Simulation summary

P on Si's site next to a vacancy of N in β-Si3N4 (P63/m) (charge -3, spin 1/2, on the N site with 3 Si at a mean 1.74 Å, about Cs symmetry, nucleus: N with 3 Si at 1.72 to 1.77 Å, 3.08 Å from the atom with the most spin, mean of 2 alike) was studied in HSE06 hybrid DFT (remark: its atoms moved far from the named sites), where its smallest-magnitude principal value of the ¹⁴N hyperfine tensor equals 13.2 MHz, its ¹⁴N HFC principal value A_ii (second largest in magnitude) equals 13.4 MHz, its largest-magnitude principal value of the ¹⁴N hyperfine tensor equals 18.5 MHz and its part of the ¹⁴N hyperfine constant a_iso due to core-electron spin polarization equals -1.38 MHz.